Calculated properties

- α-cristobalite SiO₂(101) with a single-silanol density of 4.9 nm⁻², band of the O-H stretch of hydrogen-bonded OH bonded to Si (the higher in wavenumber of 2 such; one mode per cell) at the reacting site after the step Hf-O-H* + GaMe3 → Hf-O-GaMe2* + CH4 (earlier: HfCl4 binds at O-H and loses Cl as HCl, then H2O replaces the grafted group's Cl with OH, releasing HCl (three times)), A_cell = 1.6 nm²: DFT-PBEsol (remark: the product may have lower forms) average length of the stretching bonds 1.001 Å